First-principles data

When Al3Au2La in P6/mmm is calculated with DFT (r2SCAN), the number of electrons in occupied 3p states per Al atom is 2.3 and the occupied Al 3p band centre relative to EF is -3.67 eV.

When CaMgSb2 in Pnma is calculated with r²SCAN+rVV10, the formation energy per atom is -0.78 eV/atom.

When Y3Ir2Si3 in Cmcm is calculated with DFT (r2SCAN), the density of states at the Fermi energy including spin-orbit interaction is 0.44 per eV per atom and the E_coh with spin-orbit coupling is 5.94 eV/atom.

When GaCuNi2 in Fm-3m is calculated with DFT (r2SCAN), the reflectivity at 450 nm is 46 %, the reflectivity at 550 nm is 53 %, the reflectivity at 633 nm is 57 % and the reflectivity at 650 nm is 57 %.

When H2BOF3 in P21/c is calculated with r²SCAN+rVV10, the average volume of hydrogen atoms by Bader partitioning is 1.3 Å3, the average volume of boron atoms by Bader partitioning is 1.0 Å3, the average volume of oxygen atoms by Bader partitioning is 15.3 Å3 and the average volume of fluorine atoms by Bader partitioning is 14.9 Å3.

We ran DFT (r2SCAN) on LaNi2Cu9 in I41/amd and found that its bandwidth of hyperbolic dispersion is 0.00 eV and its mean imaginary part of the interband dielectric function from 800 to 2500 nm is 43.

We ran r²SCAN shifted to the HSE06 gap on IrIn2Na2O6 in C2/m and found that its static refractive index n(0) is 2.46, its electronic contribution to the dielectric constant is 6.04, its n(589 nm) is 1.87, its long-wavelength birefringence is 0.913, its birefringence at 589 nm is 2.784 and its direct absorption onset at α = 1 μm⁻¹ is 1.50 eV.

When Bi2AlLa in P6/mmm is calculated with r²SCAN+rVV10, the ρ × λ (worst axis) is 74.3 ×10⁻¹⁶ Ω m².

We ran DFT (r2SCAN) on AgCu3 in C2/m and found that its calculated bandgap energy is 0.00 eV.

When AgCuIn2Sn2S8 in Imm2 is calculated with r²SCAN shifted to the HSE06 gap, the index of refraction for a-polarized light (589 nm) is 2.98, the RI at 589 nm (along b) is 3.04 and the refractive index nc at 589 nm is 2.99.

We ran r²SCAN+rVV10 on Y4SbTe3 in Pm-3m (remark: metallic, and in good metals electrons carry most of the heat) and found that its κe at 300 K (Wiedemann–Franz, r2SCAN) is 21 W/m·K, its Pugh's ratio B/G is 2.06, its longitudinal wave velocity is 4.29 km/s, its vt is 2.33 km/s, its mean sound speed is 2.60 km/s, its Debye temperature is 252 K and its minimal lattice thermal conductivity (k_min) is 0.53 W/m·K.

We ran r²SCAN+rVV10 on Bi2Pd2Eu in P4/nmm and found that its occupied Bi 6s band centre relative to EF is -11.26 eV, its number of electrons in occupied 6p states per Bi atom is 3.3 and its occupied Bi 6p band centre relative to EF is -3.20 eV.